Computed values

Compound  Theory  Remark  Schottky barrier to the conduction band [eV]  Schottky barrier to the valence band [eV]
I41/amd YSi2(101) on C2/c Bi2Ti4O11(100)  r²SCAN+rVV10 with HSE06 band edges  this method failed a lab check: a barrier's change between two metals on one substrate  0.40  3.16